Formula, Space group, Case, Method, Remark, Result
magnesium oxide, Fm-3m, "Ga–Ga complex (Ga(Mg)–Ga(Mg)), most favourable atomic arrangement for each defect charge", r²SCAN, the pair may not be bound; not checked against measurements, "charge-state -2 relaxation volume, Fermi level pinned to the valence band edge 28.9 Å3; trace of the relaxation volume tensor for q = -2, EF at the CBM 9.3 Å3; min. slope of formation energy vs. (001) biaxial tensile strain across orientational variants of the defect, q = -2, EF = VBM -431 meV/%; max. slope of formation energy vs. (001) biaxial tensile strain across orientational variants of the defect, q = -2, EF = VBM -411 meV/%; strain sensitivity of the defect formation energy under [110] uniaxial tensile stress, signed minimum over orientations (q = -2, Fermi level at VBM) -256 meV/%; strain coefficient of the formation energy (tension positive) for uniaxial loading along [110] with free lateral relaxation, most positive over orientations, charge -2, Fermi level at EV -154 meV/%"
"2-atom Co cluster on bare CoSi2(111), ending in a Si-Co-Si trilayer", -, "lowest-energy structure found, unreacted with the surface", r2SCAN+rVV10, this method missed its lab check; the flat form isn't level, "energy released per atom when isolated adatoms aggregate into the cluster (positive if exothermic) -0.82 eV; reaction energy for cluster(N) → cluster(N−1) + isolated adatom, all adsorbed -1.64 eV; cluster binding energy per atom with respect to atoms in vacuum (> 0 if bound) 4.70 eV"
bare C54-phase TiSi2(001), -, "C atom (bonded to 3 H and C, and to Ti of the surface) of intact adsorbed SiH3(NiPr2), areal coverage of 0.64 per square nanometer", RPBE ΔSCF on r2SCAN+rVV10 geometries, "not checked against measurements; the thin slab distorts; the surface is metastable, as it has a lower form; a bond of the surface opens", C 1s binding energy shift with respect to C bound to 3 H and another C in gaseous SiH3(NiPr2) (adsorbate-free surface's work function added) -1.56 eV
"cubic rocksalt (B1) AlN with beryllium and titanium substituting 16.7% and 16.7% of the cations, respectively", -, "σ = 0, single SQS configuration, Al32Be8Ti8N48", r2SCAN+rVV10, -, effective CN of N 5.4; average bond length of N 1.990 Å
cristobalite-like germanium diselenide, I-42d, Ru at the Ge position (Ru(Ge)), r2SCAN+rVV10 with HSE06 band edges, less sure for a partly filled d or f shell; a lower state may be missing; a charge may not be stable, (1-/2-) defect level above the top of the valence band 1.93 eV; (1-/2-) defect level below the bottom of the conduction band 0.45 eV; (2-/3-) defect level above the top of the valence band 2.07 eV; (2-/3-) defect level below the bottom of the conduction band 0.31 eV
Ta5N6, P63/mcm, O migration by the interstitial mechanism, r²SCAN, "not checked against measurements; the real crystal is probably full of vacancies, unlike this ideal one; a lower path may have been missed", activation barrier for 3D migration neglecting zero-point vibrational energy 2.41 eV; ZPE-corrected migration barrier for 3D diffusion 2.40 eV
wurtzite AlN, P63mc, "C on N's site next to Mg on Al's site, charge -1, spin 1/2, about C3v symmetry, nucleus: Al with 4 N at 1.90 to 1.93 Å, 2.82 Å from the atom with the most spin", PBEsol on HSE06 geometries, the isotropic part lacks core polarization, isotropic component of the aluminum-27 hyperfine interaction 2.31 MHz; axial part b of the aluminum-27 hyperfine interaction (A∥ = A_iso + 2b) 0.60 MHz
zinc-blende GaP, F-43m, "Te on P's site next to a vacancy of Ga, charge +1, spin 3/2, about C3v symmetry, nucleus: P with 4 Ga at 2.36 Å, 3.79 Å from the atom with the most spin, mean of 6 alike", HSE06, the ground state is unsure; the isotropic part lacks core polarization, ³¹P isotropic hyperfine interaction a_iso 10.8 MHz; ³¹P anisotropic hyperfine coupling constant b (A∥ = a + 2b) 6.30 MHz
c-indium oxide, -, "vacancy–Mg complex (Va(In)–Mg(In)), In sites: CN = 6 to O, d_avg = 2.18 Å, and CN = 6 to O, d_avg = 2.19 Å, M = 3 μB (q = +1), 2 μB (q = 0)", HSE06, the same atoms are lower as another defect; such energies were too low in their lab check, vertical emission energy for radiative electron capture at charge state +1 0.79 eV; vertical photoionization energy for electron emission from charge state 0 2.59 eV
uncoated rutile-phase GeO2(110), -, "ordered monolayer of the phosphonic acid C6H7O3P (R-PO(OH)2 → RPO3H* + H*, R = phenyl, H* on a surface anion)", optB88-vdW on rev-vdW-DF2 geometries, "this kind of calculation missed its lab check; sensitive to the slab's thickness; at one density or more, not every molecule is bonded to the surface; at one density or more, protons moved, so the layer isn't quite the equation's product; at one density or more, a proton has passed between the heads, so the equation gives their average form", "energetically most favorable coverage on a per-molecule basis (out of 2.8, 3.74 and 4.2) 2.80 molecules/nm²"
m-hafnium oxide, -, "Sr–Nb complex (Sr(Hf)–Nb(Hf)), charge -2, spin 1/2, about C1 symmetry, nucleus: O with 3 Hf at 2.06 to 2.31 Å and 1 Nb at 2.32 Å, 2.32 Å from the atom with the most spin", DD-PBE0 on HSE06 geometries, "the sign means little, as η is near 1", ¹⁷O CQ 1.13 MHz
the reaction cyclo[CH2CH2CH2CH2CH]* → cyclo[CH2CH2CH2CHCH]* + H* on Cu(111), -, -, optB88-vdW//rev-vdW-DF2, the same calculation in rev-vdW-DF2 missed its lab check, "intrinsic activation energy of the surface step, from the adsorbed reactant 0.65 eV"
interstitial B at the metastable form of the coincidence interface of Al-terminated θ-CuAl2(001) with Ta-terminated WC-type TaN(0001), -, "one solute atom per 1.08 nm², matched at 3:15 surface cells, rotated by 15°, TaN strained by 0.1% and -3.7%", r²SCAN, "this method missed its lab check; an idealized interface, with no sites tried inside the TaN; the clean interface may be only metastable; the fracture surfaces are metastable; the host has moments that may be an artifact; the conductor would break within itself first", "change in ideal work of separation per segregant atom, Rice-Wang thermodynamic model, segregant on the CuAl2 fracture surface (negative if embrittling) 0.62 eV; areal change in work of separation caused by the solute (negative if embrittling), solute on the CuAl2 fracture surface 0.09 J m-2"
"Si(100)-2×1 surface saturated with H–Si–Si–OH dimers, all oriented the same way within a row", -, "Nb atom (bonded to 5 Cl, and to O of the surface) of intact adsorbed NbCl5, areal coverage of 0.85 per square nanometer", r2SCAN+rVV10, "the surface is metastable, as it has a lower form", d_min(Nb–Cl) 2.27 Å; d_max(Nb–Cl) 2.39 Å; d(Nb–O_surf) 2.19 Å; height h above the top non-H atom of the adsorbate-free slab 1.8 Å
F⁻-induced Si-N bond rupture with NH4⁺ present in the Si(CH3)(OH)2-NHSiH3 cluster model of SiCN in aqueous media, -, "3 more waters included explicitly, 1 mol dm⁻³ etchant with its components already associated, proceeds associatively", ωB97M-V/SMD//B3LYP-D4, this method missed its lab check, "ΔGRC relative to isolated reactants (T = 25 °C) 19.9 kJ mol⁻¹; relative Gibbs energy of TS1 (Si-F formation, 25 °C, separated reactants taken as zero) 55.4 kJ mol⁻¹; relative free energy ΔG of the adduct IM1 at 25 °C (separated reactants taken as zero) 39.8 kJ mol⁻¹; ΔG‡(TS2, H transfer) measured from the separated reactants at 25 °C 59.6 kJ mol⁻¹; second-intermediate free energy referenced to the free reactants (adduct, 25 °C) 30.3 kJ mol⁻¹; relative Gibbs energy of TS3 (Si-N scission, 25 °C, separated reactants = 0) 30.8 kJ mol⁻¹"
intergranular diffusion of Ag along the Σ5 (210)[001] symmetrical tilt boundary in fcc Rh, -, -, PBEsol, the same calculation in r2SCAN missed its lab check, "vacancy-mediated migration barrier of substitutional Ag on Rh sites along [001], as an Ag–vacancy pair 1.72 eV; vacancy-mediated migration barrier of substitutional Ag on Rh sites along [1-20], as an Ag–vacancy pair 1.93 eV; silver interstitial or interstitialcy migration barrier in the [001] direction 1.59 eV; silver interstitial or interstitialcy migration barrier in the [1-20] direction 2.13 eV"
amorphous In-Ga-Zn oxide (In:Ga:Zn = 1:4:1), -, "Ga atom (bonded to 4 O; 2.78 Å from the defect) at interstitial H (charge -1; as H on metal; nearest metals In at 1.7 Å, Ga at 2.6 Å, In at 2.7 Å, Ga at 2.8 Å and Zn at 2.8 Å)", r²SCAN, such values missed their lab check; a learned potential made the glass; usually not the lowest form at this charge, ⁷¹Ga quadrupolar coupling constant C_Q 21.6 MHz; EFG asymmetry parameter η 0.85
wurtzite GaN, P63mc, "Ge on Ga's site next to Li on Ga's site, charge -1", r²SCAN, -, 2-atom average of the Ga net atomic charge (Bader) at 4.2 Å from the defect center 1.61 e; 2-atom average of the Ga net atomic charge (Bader) at 4.5 Å from the defect center 1.61 e
reaction Pt(CH3)(cod)* → Pt(cod)* + CH3* on Pt(111), -, "cod: 1,5-cyclooctadiene", r2SCAN+rVV10//rev-vdW-DF2, the same calculation in rev-vdW-DF2 missed its lab check, "intrinsic activation energy of the surface step, from the adsorbed reactant 0.50 eV"
HCO(ads) → CO(ads) + H(ads) on Al-terminated Ni2Al3(10-11), -, -, RPBE//rev-vdW-DF2, a much lower path may exist, "intrinsic activation energy of the surface step, from the adsorbed reactant 1.32 eV"
α-alumina, R-3c, "La–F complex (La(Al)–F(O)), charge 0, spin 1/2, about C1 symmetry, nucleus: Al with 5 O at 1.81 to 2.03 Å, with the most spin", PBEsol on HSE06 geometries, this charge is never the stable one; the isotropic part lacks core polarization, isotropic component of the aluminum-27 hyperfine interaction 661 MHz; axial part b of the aluminum-27 hyperfine interaction (A∥ = A_iso + 2b) 27.1 MHz
H/Si0.5Ge0.5(100)-(2×1) at a coverage of one H on each dimer atom, -, "etch step (*Si)Si(OH)3 + H2O(g) → *SiH + Si(OH)4(g) (H2O breaking the last Si-Si back bond; once the site has reacted with 2 H2O), cleaving the 2.35 Å bond of the Si initially bound to O (1.63, 1.64, 1.64 Å) and a second Si (2.35 Å), 1.22 nm² slab cell", HSE06-D3(BJ)//r2SCAN+rVV10 with a CCSD(T) cluster correction, r2SCAN+rVV10 missed its lab check on barriers; may include the relief of strain in an etched pit; one random arrangement of the alloy, "Ea,rev (from adsorbed products) 2.53 eV"
ordered Hf0.5Zr0.5O2, Pc, "H–W complex (H(i)–W(Hf)), polar orthorhombic phase, Hf and Zr in alternate (001) planes, charge -2, spin 1/2, about C1 symmetry, nucleus: Zr with 7 O at 2.03 to 2.35 Å, 3.76 Å from the atom with the most spin", DD-PBE0 on HSE06 geometries, -, integrated spin magnetization in the atom's Voronoi volume 0.005 electrons
the aqueous cleavage of the Ge-Si bond of GeH2(SiH3)-SiH3 (a cluster model of SiGe) by F⁻, -, "6 further explicit waters, etchant at 1 mol/L, direct path with no adduct", PBE0-D3(BJ)/SMD//B3LYP-D4, "this method missed its lab check; rough, as its top isn't a saddle; ωB97M-V's barriers for Ge and SiGe are far above those from measured etch rates", Gibbs free energy barrier at 25 °C (largest rise from the reactants or any preceding minimum) 168.8 kJ mol⁻¹; log10(k_Eyring/s⁻¹) per bond at 25 °C with 1 mol/L etchant -16.8
bond-breaking step CH3CH2I* → CH2CH2I* + hydrogen adatom on ruthenium (0001) with a preadsorbed CH2CHCHCH2 density of 2.0 nm⁻², -, cell cross-section 1.02 nm^2, RPBE//rev-vdW-DF2, the saddle is mainly another motion than the bond's breaking; further bonds break past the saddle; the top lies below the separated reactants or products, "intrinsic activation energy of the surface step, from the adsorbed reactant 0.16 eV"
non-crystalline GaF3, -, "ligand transfer F* + TiCl4 → Cl* + TiFCl3, which hands Cl to a top Ga atom (originally bonded to 5 F), 1.39 nm^2 surface supercell", ωB97M-V//r2SCAN+rVV10, r2SCAN+rVV10 missed its lab check on barriers; a higher saddle may lie on the way; a lower path may exist; one site of one small amorphous model; the barrier may be largely the molecule's release from another site; the saddle may be that of another motion, transition state energy with respect to the separated reactants -1.13 eV; reverse activation barrier relative to the adsorbed products 0.06 eV
tungsten, Im-3m, "ordered alloy with Pt on 1 of 16 W sites, charge-neutral W15Pt cell with Pm-3m symmetry, uniaxial tensile loading along [100], all other stress components relaxed to zero", r²SCAN, -, lateral strain ε_lat parallel to [010] at 15% axial extension -5.0 %; lateral strain ε_lat parallel to [010] at 16.2% axial extension -5.5 %; lateral strain ε_lat parallel to [010] at 17.5% axial extension -6.1 %
perovskite BaTiO3 with 1 K for Ba and 1 Ta for Ti per 8 formula units, -, "single SQS realization, stress-free, space group Cm, pseudocubic a ≤ b ≤ c, single-domain, 0 K, fixed-strain (clamped) response", LDA, "the same calculation in r2SCAN+rVV10 missed its lab check; seems to include a switch that may be irreversible; the cell is polar, so this may be a frozen ferroelectric's response", "effective k value along b over ±1 MV/cm 235; b-axis induced polarization at E = 1 MV/cm (stiffer bias polarity) 5.09 μC/cm²; energy-storage density W at E = 1 MV/cm (E ∥ b, stiffer polarity) 2.40 J/cm³; induced dipole moment per unit volume at 1 MV/cm along the dielectrically softer sense of b 36.29 μC/cm²; energy-storage density W at E = 1 MV/cm (E ∥ b, softer polarity) 2.27 J/cm³"
Pt/a-HfO2/Pt junction with (111)-oriented electrodes, -, Hf atom (bonded to 5 O at 2.03 to 2.12 Å and 2 Pt at 2.95 to 3.15 Å; 4.2 Å from the defect's centre; 2.7 Å into the amorphous HfO2 from the electrode's outer plane) at H on O's site (1.9 Å into the amorphous HfO2 from the electrode's outer plane) in a stack, LAK ΔSCF on r2SCAN geometries, "atoms' shifts narrowly missed their lab check; one small model of the interface; the stack has a lower, rebuilt form; includes a wider rearrangement of the stack; atoms move off their sites; the oxide's binding energies are probably too high", "Hf 4f binding energy relative to gas-phase HfF4 (solid referenced to the Fermi level, gas to the vacuum level) -9.50 eV"
SiGe (F-43m) with O on 6.25% of the Ge sites (1.5×10²¹ cm⁻³), -, "ordered alloy, periodic array of neutral dopants, at the undoped r2SCAN lattice, site symmetry mm2", r²SCAN, not checked against measurements; the host is distorted throughout the cell, relative change in lattice parameter per unit dopant concentration -5.48 Å3; calculated shift in band-gap energy when only the dopants' lattice strain is included -0.037 eV
Zn6 cluster adsorbed on clean NiAl(110), -, "lowest-energy 2D structure, lying flat", r2SCAN+rVV10, -, shortest Zn-Zn distance in the cluster 2.45 Å; shortest interatomic distance to Ni in the surface 2.34 Å; cluster net charge from Bader analysis -0.25 e; net Hirshfeld spin moment of the cluster 0.0 μB; adhesion energy relative to the free cluster frozen in its supported geometry (positive = bound) 8.82 eV
amorphous InGaZnO4 with 6.9 OH/nm², -, "reaction O-H* + Si2Cl6 → O-Si(SiCl3)Cl2* + HCl (first ligand exchange; SiCl3 = trichlorosilyl), periodic surface cell, 1.16 nm²", transition-state theory on HSE06-D3(BJ)//r2SCAN+rVV10, r2SCAN+rVV10 missed its lab check on barriers; a barrierless path may exist; a higher saddle may lie on the way; a lower path may exist; one patch of a glass that a learned potential made, "log10 r (r in s⁻¹ per free site), from the gas phase at 1 Torr and 400 °C 4.0"